First-principles data

Compound  Symmetry  Theory  Remark  Result
AgCuP2O6  C2/c  r2SCAN  elastically unstable  elastic constant (C44) 0.4 GPa; elastic constant (C55) 31.3 GPa; elastic constant (C66) 8.0 GPa; elastic constant (C15) 23.8 GPa; elastic constant (C25) 9.3 GPa; elastic constant (C35) 31.3 GPa
La3Mg7Ga4  C2/m  r2SCAN  -  elastic constant (C46) -3.2 GPa
SrCo2GaN  Cmcm  r2SCAN  -  elastic constant (C44) 44.9 GPa; elastic constant (C55) 77.9 GPa; elastic constant (C66) 53.6 GPa
Ta4NbMn  P4/mmm  r2SCAN  -  elastic constant (C11) 331 GPa; elastic constant (C12) 156 GPa; elastic constant (C13) 154 GPa; elastic constant (C33) 300 GPa; elastic constant (C44) 75.0 GPa; elastic constant (C66) 65.8 GPa
TlIn(CO3)2  C2/c  r2SCAN  -  elastic constant (C44) 4.2 GPa; elastic constant (C55) 8.0 GPa; elastic constant (C66) 61.8 GPa; elastic constant (C15) 8.5 GPa; elastic constant (C25) -5.6 GPa; elastic constant (C35) 6.2 GPa
SrNiPdSi2  I-4m2  r2SCAN  -  elastic constant (C11) 176 GPa; elastic constant (C12) 52.2 GPa; elastic constant (C13) 64.7 GPa; elastic constant (C33) 120 GPa; elastic constant (C44) 63.2 GPa; elastic constant (C66) 39.9 GPa
TiRhPtGa  I-4m2  r2SCAN  -  elastic constant (C11) 281 GPa; elastic constant (C12) 199 GPa; elastic constant (C13) 163 GPa; elastic constant (C33) 336 GPa; elastic constant (C44) 80.2 GPa; elastic constant (C66) 171 GPa
KLiMnO2  C2/m  r2SCAN+U  -  elastic constant (C44) 11.6 GPa; elastic constant (C55) 38.1 GPa; elastic constant (C66) 28.9 GPa; elastic constant (C15) -3.8 GPa; elastic constant (C25) -2.0 GPa; elastic constant (C35) -11.6 GPa
CrZr3S6  R-3  r2SCAN  -  elastic constant (C15) -5.6 GPa
V5W2Mo5  C2/m  r2SCAN  -  elastic constant (C11) 425 GPa; elastic constant (C12) 161 GPa; elastic constant (C13) 159 GPa; elastic constant (C22) 360 GPa; elastic constant (C23) 226 GPa; elastic constant (C33) 358 GPa
Ca6Ag5Sb  Immm  r2SCAN  -  elastic constant (C11) 73.7 GPa; elastic constant (C12) 31.4 GPa; elastic constant (C13) 23.8 GPa; elastic constant (C22) 69.0 GPa; elastic constant (C23) 25.6 GPa; elastic constant (C33) 69.4 GPa
PdAuZn2  P4/mmm  r2SCAN  -  elastic constant (C11) 199 GPa; elastic constant (C12) 99.8 GPa; elastic constant (C13) 145 GPa; elastic constant (C33) 154 GPa; elastic constant (C44) 69.2 GPa; elastic constant (C66) 14.4 GPa
CaY2HfAs4  P2/m  r2SCAN  -  elastic constant (C44) 68.1 GPa; elastic constant (C55) 69.3 GPa; elastic constant (C66) 57.0 GPa; elastic constant (C15) -21.1 GPa; elastic constant (C25) 19.3 GPa; elastic constant (C35) -2.6 GPa
IrPt3Sn4  P2/m  r2SCAN  -  elastic constant (C11) 315 GPa; elastic constant (C12) 97.7 GPa; elastic constant (C13) 97.7 GPa; elastic constant (C22) 193 GPa; elastic constant (C23) 140 GPa; elastic constant (C33) 195 GPa
Hf5VN6  C2/m  r2SCAN  -  elastic constant (C44) 199 GPa; elastic constant (C55) 201 GPa; elastic constant (C66) 168 GPa; elastic constant (C15) -42.4 GPa; elastic constant (C25) 44.6 GPa; elastic constant (C35) -1.5 GPa
NaAgZr2F11  P-1  r2SCAN  -  elastic constant (C44) 26.2 GPa; elastic constant (C55) 29.0 GPa; elastic constant (C66) 33.2 GPa; elastic constant (C14) 1.2 GPa; elastic constant (C15) -1.0 GPa; elastic constant (C16) -2.8 GPa
CaPtGeSi2  I4mm  r2SCAN  -  elastic constant (C11) 150 GPa; elastic constant (C12) 69.8 GPa; elastic constant (C13) 79.8 GPa; elastic constant (C33) 179 GPa; elastic constant (C44) 47.6 GPa; elastic constant (C66) 35.5 GPa
Sc2PdAu  P4/mmm  r2SCAN  -  elastic constant (C11) 170 GPa; elastic constant (C12) 87.8 GPa; elastic constant (C13) 98.8 GPa; elastic constant (C33) 161 GPa; elastic constant (C44) 45.4 GPa; elastic constant (C66) 29.4 GPa
C12H10BrCuN6  P-1  r2SCAN+rVV10  -  elastic constant (C44) 22.1 GPa; elastic constant (C55) 8.4 GPa; elastic constant (C66) 5.0 GPa; elastic constant (C14) -1.2 GPa; elastic constant (C15) -3.0 GPa; elastic constant (C16) 1.0 GPa
ScMnCoSi2  I-4m2  r2SCAN  -  elastic constant (C11) 220 GPa; elastic constant (C12) 98.2 GPa; elastic constant (C13) 93.8 GPa; elastic constant (C33) 264 GPa; elastic constant (C44) 84.2 GPa; elastic constant (C66) 85.0 GPa
Y4CoTe  Pnma  r2SCAN  -  elastic constant (C44) 42.6 GPa; elastic constant (C55) 20.7 GPa; elastic constant (C66) 41.6 GPa
CsCl-type LuPd  Pm-3m  r2SCAN  -  elastic constant (C11) 162 GPa; elastic constant (C12) 84.4 GPa; elastic constant (C44) 40.0 GPa
TiNb5C5  C2/m  r2SCAN  -  elastic constant (C44) 148 GPa; elastic constant (C55) 184 GPa; elastic constant (C66) 141 GPa; elastic constant (C15) -21.7 GPa; elastic constant (C25) -1.5 GPa; elastic constant (C35) 27.9 GPa
usovite-type Ba2CaCuCr2F14  -  r2SCAN+U  -  elastic constant (C11) 95.8 GPa; elastic constant (C12) 48.3 GPa; elastic constant (C13) 31.5 GPa; elastic constant (C22) 108 GPa; elastic constant (C23) 38.0 GPa; elastic constant (C33) 113 GPa